| formula | space group | system | functional | remark | electron effective mass m* [mₑ] | experiment |
|---|---|---|---|---|---|---|
| Na₃B₂Ta₂NbO₁₂ | No. 38 | - | r2SCAN | - | 0.72 | - |
| SnSSe | - | 2D sheet, in-plane εxx = εyy = -0.8% | r2SCAN+rVV10 | doubtful: the differences between the cells may be largely numerical noise or rounding | 0.33 | - |
| B₅P₃As₂ | No. 160 | biaxially strained by +1% in the (0001) plane | GFN1-xTB (tight binding) | - | 0.45 | - |
| LuScO₃ | No. 156 | - | PBEsol | - | 0.99 | - |
| LiAgClBr | No. 123 | - | PBEsol | - | 0.27 | - |
| Ca₂TiPbO₆ | No. 225 | - | WC | - | 0.37 | - |
| LaPbAlHfO₆ | No. 216 | - | PBE | - | 0.85 | - |
| Sr₂HfZrO₆ | No. 123 | - | TASK | - | 0.55 | - |
| wurtzite CdS | P63mc | - | mBJ | - | 0.25 | electron mass = 0.2 m_e (at Γ) |
| SnSiS₄ | No. 5 | - | r2SCAN | - | 0.75 | - |
| PbTi₂SnO₆ | No. 123 | external pressure of 1.5 GPa | PBE | doubtful | 0.67 | - |
| clinoenstatite (MgSiO₃) | - | biaxially strained by -0.8% in the (010) plane | PBEsol | - | 0.42 | - |
| HfPtS₄ | No. 10 | under uniaxial strain of +3% in the [100] direction | PBE+D3(BJ) | doubtful: the k-points may have missed a band edge, or a crossing of bands | 0.43 | - |
| Na2Te3 | Cmce | - | PBE+D3 | doubtful: it relaxed to a cell whose proportions differ from the given one's by over 8% | 0.19 | - |
| In₂Ga₂SSe₃ | - | 2D sheet, in-plane εxx = εyy = +0.75% | RPBE | - | 0.22 | - |
| alpha-quartz-type FePO₄ | - | - | PBEsol | not the ground state; doubtful | 9.19 | - |
| TiSiO₄ | No. 20 | keeping the GeSiO₄ lattice | optB88-vdW | - | 2.57 | - |
| Li7SbO6 | R3 | +2.4% shear strain between [1-100] and [11-20] | PBEsol | - | 0.65 | - |
| rhombohedral YOF | No. 166 | biaxially strained by +2.4% in the (0001) plane | PBEsol | doubtful: the result may have an error that comes from the set-up or the analysis | 1.32 | - |
| TlPbBr₃ | No. 221 | keeping the KPbBr₃ lattice | PBEsol | doubtful | 0.19 | - |
| SrCaPt₃O₈ | No. 160 | under uniaxial strain of -2.4% in the [11-20] direction | PBEsol | doubtful | 1.44 | - |
| Al₂BN₃ | No. 186 | external pressure of 4 GPa | PBEsol | - | 0.50 | - |
| HfTi₃O₈ | No. 71 | - | GLLB-SC | doubtful | 1.33 | - |
| PbFCl-type BiOBr | - | biaxially strained by +2.4% in the (001) plane | PBE+D3(BJ) | - | 0.41 | - |